DFT results

1. monoclinic Hf0.75Zr0.25O2 (P21/c) alloyed with Ge at 3.12% of the metal sites, stress-free, one quasi-random Hf23Zr8GeO64 cell: HSE06 (remark: not checked against measurements) shortest edge of the pseudocubic cell 5.124 Å, middle edge of the pseudocubic cell 5.156 Å, longest edge of the pseudocubic cell 5.321 Å
2. monoclinic Hf0.5Zr0.5O2, space group P21/c, anion-doped with nitrogen (3.12% of anion sites) and containing 1.56% compensating oxygen vacancies, clamped to the polar phase's (111) plane at +2% biaxial strain, in its own lowest orientation, one quasi-random Hf16Zr16O61N2 cell: LDA (remark: not checked against measurements) shortest edge of the pseudocubic cell 4.915 Å, middle edge of the pseudocubic cell 5.067 Å, longest edge of the pseudocubic cell 5.282 Å
3. monoclinic (P21/c) Hf0.5Zr0.5O2 with Sc on 12.5% of the cation sites and Mo on 6.25% of the cation sites, stress-free, one quasi-random Hf13Zr13Sc4Mo2O64 cell: LDA (remark: not checked against measurements) shortest edge of the pseudocubic cell 5.044 Å, middle edge of the pseudocubic cell 5.143 Å, longest edge of the pseudocubic cell 5.196 Å
4. antipolar Pbca Hf0.5Zr0.5O2 co-doped with 6.25% Al on the cation sublattice and 3.12% H on the anion sublattice, stress-free, one quasi-random Hf15Zr15Al2O62H2 cell: LDA (remark: not checked against measurements) shortest edge of the pseudocubic cell 4.949 Å, middle edge of the pseudocubic cell 4.980 Å, longest edge of the pseudocubic cell 5.161 Å
5. antipolar orthorhombic (Pbca) Hf0.5Zr0.5O2 with Mg on 3.12% of the cation sites and compensating vacancies on 1.56% of the O sites, clamped to the polar phase's (001) plane at +1% biaxial strain, in its own lowest orientation, one quasi-random Zr16Hf15MgO63 cell: r2SCAN (remark: not checked against measurements) shortest edge of the pseudocubic cell 4.994 Å, middle edge of the pseudocubic cell 5.100 Å, longest edge of the pseudocubic cell 5.310 Å
6. polar Pca2₁ ZrO2 containing Ga on 12.5% of cation sites together with compensating O-site vacancies on 3.12% of O sites, clamped to the polar phase's (111) plane at 0% biaxial strain, in its own lowest orientation, one quasi-random Zr28Ga4O62 cell: PBEsol (remark: not checked against measurements; the best-oriented polar phase is strongly distorted) shortest edge of the pseudocubic cell 5.026 Å, middle edge of the pseudocubic cell 5.082 Å, longest edge of the pseudocubic cell 5.251 Å
7. tetragonal (P42/nmc) ZrO2 with N on 3.12% and Cl on 3.12% of the anion sites, stress-free, Zr32O60N2Cl2 cell: HSE06 (remark: not checked against measurements; the tetragonal cell is distorted, and is tetragonal only on average) shortest edge of the pseudocubic cell 5.129 Å, middle edge of the pseudocubic cell 5.139 Å, longest edge of the pseudocubic cell 5.293 Å
8. Ga:Hf0.75Zr0.25O2 in the antipolar Pbca phase, 6.25 cation% Ga, with compensating V_O on 1.56% of O sites, stress-free, one quasi-random Hf23Zr7Ga2O63 cell: r2SCAN (remark: not checked against measurements) shortest edge of the pseudocubic cell 5.007 Å, middle edge of the pseudocubic cell 5.070 Å, longest edge of the pseudocubic cell 5.219 Å